First-principles data

- PtNiGeSi (space group Pmm2, #25), at 7.5 GPa: HSEsol lowest optical phonon frequency at Γ (imaginary shown as negative) 145.0 cm⁻¹
- strontium zinc oxide (SrZnO$_2$) (space group P3$_1$21, #152): DFT-PBEsol lowest optical phonon frequency at Γ (imaginary shown as negative) 39.10 cm⁻¹, mean high-frequency relative permittivity 4.007, zero-frequency electronic refractive index (directional average) 2.002, double refraction (n$_e$ − n$_o$) 0.007
- Pb$_3$SnO$_6$ (space group R$\bar{3}$, #148): DFT-r2SCAN lowest optical phonon frequency at Γ (imaginary shown as negative) 65.07 cm⁻¹, mean high-frequency relative permittivity 6.453, zero-frequency electronic refractive index (directional average) 2.540
- Cs$_2$NbO$_3$F (space group I4mm, #107), on the lattice of Rb2NbO3F: DFT-r2SCAN lowest optical phonon frequency at Γ (imaginary shown as negative) -79.92 cm⁻¹, mean high-frequency relative permittivity 4.006, zero-frequency electronic refractive index (directional average) 2.002, double refraction (n$_e$ − n$_o$) -0.232